{"formula": "monoclinic ordered Si₀.₅Ge₀.₅O₂", "sg": "Cm, monoclinic", "xc": "MACE-MPA-0+D3(BJ) (machine-learned potential)", "remark": "doubtful", "SiO₂–GeO₂ mixing energy (I4̄ endmembers as reference) [meV/atom]": 10.56}